Calculated properties

thermal MoF$_{6}$/SiH$_{4}$ ALD of MoSi$_{2}$ on tetragonal MoSi$_{2}$(110) with Mo/Si termination, doses: 10 Pa for 2 s then 100 Pa for 10 s, with 5 s purges; a mean-field microkinetic model on rev-vdW-DF2 (worse than guessing on published processes) (remark: this model missed its lab check; some by-products' volatility is assumed; saturation is unsure, as dense layers rebuild the surface; by-products leave only because the model's crowding weakens their binding; self-limited growth; the amount may depend on the film's assumed reach); net number of Mo atoms deposited per unit area per cycle at 200 °C: 2.3 atoms/nm²; net number of Si atoms deposited per unit area per cycle at 200 °C: 4.5 atoms/nm²; net number of Mo atoms deposited per unit area per cycle at 300 °C: 5.2 atoms/nm²; net number of Si atoms deposited per unit area per cycle at 300 °C: 10 atoms/nm²; net number of Mo atoms deposited per unit area per cycle at 400 °C: 10 atoms/nm²; net number of Si atoms deposited per unit area per cycle at 400 °C: 20 atoms/nm²
thermal atomic layer deposition of molybdenum on the Mo(110) surface using sequential pulses of Mo(EtCp)2H2 and H$_{2}$O, doses: 10 Pa for 2 s then 100 Pa for 10 s, with 5 s purges; a mean-field microkinetic model on rev-vdW-DF2 (worse than guessing on published processes) (remark: this model missed its lab check; the precursor already loosens a ligand as it lands; the model has no sink for the precursor's carbon, so any that stays limits growth; saturation is unsure, as dense layers rebuild the surface; no growth of Mo, with solid C favoured; that may be false, as this functional puts deposition too far uphill); net number of Mo atoms deposited per unit area per cycle at 300 °C: 0.0051 atoms/nm²